Calculated properties

Q: What does r2SCAN meta-GGA give for an O dangling bond (backed by one Si) with added F near the interface of SiO2 on Si(001) (model 3) (within non-crystalline SiO2, 5.4 Å from interface no. 1) (remark: one site in one model; the site was built around H, so may be tight; a lower structure may be missing; the passivant doesn't stay bonded at the defect; the defect moves or rebonds away from this site; not checked against measurements)?
A: The Eb,F (positive if bound) w.r.t. interstitial F 5.2 Å into amorphous SiO2 at EF = EV(Si) is -0.38 eV, the F binding energy (positive if bound) relative to interstitial F 5.2 Å into amorphous SiO2, Fermi level at mid-gap of Si is -0.76 eV and the energy gained by binding F, relative to interstitial F 5.2 Å into a-SiO2, for EF at the Si conduction-band edge is -1.14 eV.

Task: estimate the HISS + one-dimensional multiphonon theory with HSE06 coupling result for the H–N complex (H_{i}–N_{O}) in cubic indium oxide (total magnetization (μB): 1 for q = +1, 0 for q = 0, metastable minimum for q = 0) (remark: one charge is never the lowest (negative U); other routes probably dominate; such values missed their lab check badly, and real capture can be far faster).
Answer: direct multiphonon electron capture cross-section at 300 K, charge state +1 7.2e-17 cm²

Task: estimate the r2SCAN-D4/SMD//B3LYP-D4 result for the wet chemical oxidation of the Ge-Si bond in SiGe (cluster model Ge(SiH3)(OH)2-SiH3) by HO2⁻ in water (1 further explicit water, etchant at 1 mol/L, a second alternative to the lowest path found, multistep oxidation) (remark: this method missed its lab check; rough, as a constrained structure stands in for a saddle; with so few waters the barrier may be far off; ωB97M-V's barriers for Ge and SiGe are far above those from measured etch rates).
Answer: activation free energy at 25 °C (largest rise from the reactants or any earlier minimum) 20.4 kJ/mol

Q: What does r2SCAN meta-GGA give for an atom of antimony in place of silicon at the coincidence boundary between Si-terminated (111) CoSi2 and Ta-terminated (0001) TaN of the WC structure type (most favorable segregation site, 1 solute per 0.86 nm², supercell with 7:12 surface cells, rotation angle 10.9°, in-plane strains in TaN of -2.2% and -2.2%) (remark: an idealized interface, with no sites tried inside the TaN)?
A: The minimum Sb-Co distance from the solute is 2.42 Å, the minimum Sb-Si distance from the solute is 2.79 Å, the Bader charge of the Sb solute is 0.28 e and the site volume of the Sb solute from Voronoi tessellation is 15.8 Å3.

Q: What does HSE06 hybrid DFT give for the Ti–Hf complex (Ti_{Al}–Hf_{Al}) in aluminum nitride (charge -1, spin 3/2, about C1 symmetry, nucleus: Ti with 4 N at 2.07 to 2.18 Å, part of the defect and with the most spin) (remark: transition-metal guests' couplings missed their lab check; the ground state is unsure; much of the isotropic part may be the PAW potential's error; the orbital term is left out, and may be large)?
A: The principal titanium-47 hyperfine parameter closest to zero is -3.09 MHz, the ⁴⁷Ti principal hyperfine coupling constant (intermediate in magnitude) is 8.02 MHz, the largest-magnitude principal value of the ⁴⁷Ti hyperfine tensor is 8.39 MHz and the core-polarization contribution to the ⁴⁷Ti isotropic hyperfine coupling is 27.8 MHz.

Q: What does r2SCAN meta-GGA give for an O vacancy near the o-Hf0.5Zr0.5O2(100)/a-Al2O3 interface (a-Al2O3 side, 5.1 Å from interface 1, site with 3 Al nearest neighbors) (remark: one site in one model; shallow levels aren't counted; a nearby site is lower; a lower state of another sort isn't counted; a lower structure may be missing)?
A: The favored charge state at EF = EV of orthorhombic Hf0.5Zr0.5O2 is 2 e and the most stable charge state for EF at the conduction band minimum of orthorhombic Hf0.5Zr0.5O2 is 0.00 e.

Task: estimate the r2SCAN + transition-state theory with r2SCAN vibrations result for the Zr adatom on ZrSi2(130) (C49 structure, Si-terminated) (unreconstructed surface, lowest-energy termination) (remark: this method missed its lab check on pure metals' adatoms; its lowest form is Si vacancy plus Si adatom plus Zr adatom; a lower path may exist; may depend on the cell's size; uses lower magnetic states in which it wasn't relaxed; this ideal face wouldn't be stable in equilibrium).
Answer: log10 of the surface-defect hopping diffusivity in cm²/s at 300 °C, transverse to [001] -24.0, log10 of the surface diffusion coefficient for mass transport times layer thickness, δD_s in cm³/s, at 100 °C across [001] for the stoichiometric crystal -67.1, log10 of the surface diffusion coefficient for mass transport times layer thickness, δD_s in cm³/s, at 300 °C across [001] for the stoichiometric crystal -46.3 and log10 of the surface diffusion coefficient for mass transport times layer thickness, δD_s in cm³/s, at 400 °C across [001] for the stoichiometric crystal -40.6

Task: estimate the DFT (PBEsol) result for a supported Re_6 cluster on the θ-TaN(0001) surface with a complete NH layer in the next N positions (lowest-energy structure lying parallel to the surface) (remark: a lower flat form between the capping groups may have been missed; an idealized termination).
Answer: minimum Re-Re interatomic distance in the cluster 2.17 Å, shortest distance to a surface H atom 2.26 Å, overall charge state of the cluster from Bader charge analysis -0.13 e, Σm_Hirshfeld over the cluster atoms (spin only) 0.8 μ_B and adhesion energy from a single-point free-cluster reference at the supported geometry (positive if bound) 1.30 eV

Task: estimate the RPBE on r2SCAN+rVV10 geometries result for an MFM capacitor at V = 0 (film: Pca21 ZrO2 (111), both electrodes: Ru (0001)) (6 cation planes thick, hcp Ru strained to fit the film, abrupt single-domain model, polarization counted from cubic fluorite, with 1/2 O added for each outermost cation at its top interface, polarized away from the top interface) (remark: not checked against measurements; includes any change in the interface's reconstruction).
Answer: uncorrected oxygen incorporation energy at the stoichiometric interface with respect to O2 at 0 K -1.89 eV per O added

Q: What does r2SCAN on HSE06 geometries give for the Sc–Ga complex (Sc_{Mg}–Ga_{Mg}) in magnesium oxide (charge +1, spin 1/2, about C2v symmetry, nucleus: Mg with 6 O at 2.02 to 2.15 Å, 4.38 Å from the atom with the most spin, mean of 2 alike) (remark: this charge is never the stable one)?
A: The ²⁵Mg NQCC is -5.68 MHz and the local spin population from Voronoi analysis is 0.009 electrons.

Q: What does LC-ωPBE-D3(BJ)/SMD//B3LYP-D4 give for the Si–N scission reaction between F⁻ and a water-solvated silicon nitride cluster (SiF3-N(SiH3)2) (with 6 extra explicit water molecules and 1 M etchant, via an associative route) (remark: this method missed its lab check)?
A: The ΔG(separated reactants → reactant complex) at 25 °C is 16.2 kJ/mol, the free-energy difference at 25 °C (first intermediate, an adduct, minus separated reactants) is -29.4 kJ/mol, the ΔG of TS2 vs. separated reactants (Si–O formation, 25 °C) is -4.8 kJ/mol, the free energy of intermediate 2 (an adduct) with respect to the isolated reactants at 25 °C is -25.2 kJ/mol, the ΔG(TS3, 2 H transfers) vs. separated reactants at 25 °C is 8.0 kJ/mol and the G_rel of the 3rd intermediate (adduct, T = 25 °C, zero at isolated reactants) is -38.6 kJ/mol.

Q: What does LAK on r2SCAN geometries give for an O atom (bonded to 4 In at 2.12 to 2.40 Å) in a-In-Zn-O (cation ratio In:Zn = 5:1) (quenched structure 7, no defects) (remark: such values missed their lab check; a learned potential made the glass)?
A: The oxygen-17 quadrupolar coupling C_Q is 2.48 MHz.